According to PBEsol ΔSCF on HSE06 geometries, a Si atom (bonded to 1 H at 1.47 Å, 2 O at 1.62 to 1.75 Å and 1 Si at 2.32 Å; bonded to the added H; 0.2 Å into the Si from the interface) at interstitial H (charge +1; 0.4 Å into the amorphous SiO2 from the interface) in a stack of SiO2 on Si(001) under 1.5% biaxial tension (remark: atoms' shifts narrowly missed their lab check; one small model of the interface; includes a wider rearrangement of the stack; the frozen core made Si's shifts 12% too large in test molecules) has a binding-energy shift of the Si 2p photoemission line from its mean position in the defect-free Si interior of 2.43 eV, an initial-state part of ΔEB(Si 2p) w.r.t. the mean EB of interior sites in the Si with the defect absent of 1.39 eV and a final-state contribution to the Si 2p core-level shift relative to the mean line inside defect-free Si of 1.04 eV. At the PBEsol ΔSCF on r²SCAN geometries level, N on Si's site next to N on Si's site in diamond cubic Si (Fd-3m) (charge 0, atom: Si with 1 N at 1.83 Å and 3 Si at 2.36 to 2.42 Å, 1.8 Å from the defect) (remark: such values missed their lab check; one k-point can split like atoms by about 0.3 eV; the frozen core may make Si's shifts 10 to 20% too large; r2SCAN's shift here is over 25% off that measured for like bonds) shows a binding-energy shift of the Si 2p photoemission peak from its position in the defect-free material of 0.82 eV. According to PBEsol ΔSCF on HSE06 geometries, a Si atom (bonded to 3 O at 1.61 to 1.65 Å and 1 C at 1.91 Å; 0.7 Å into the amorphous SiO2 from the interface) in a stack of nitrided SiO2 film on a 4H-SiC(11-20) substrate (remark: atoms' shifts narrowly missed their lab check; one small model of the interface; the frozen core made Si's shifts 12% too large in test molecules; includes this model's interface dipole) has a Si 2p BE shift (reference: mean peak position inside the 4H-SiC) of 1.82 eV, an initial-state term of ΔEB(Si 2p) relative to the mean EB inside the 4H-SiC of 0.96 eV and a final-state (relaxation) component of the Si 2p chemical shift referenced to the mean peak position inside the 4H-SiC of 0.86 eV.